Computed values

tantalum trialuminide (TaAl3) (I4/mmm, tetragonal), slip along [1-10] on the (112) plane, interplanar spacing 2.29 Å at the slip plane / r2SCAN meta-GGA / magnitude of the slip displacement vector 5.424 angstrom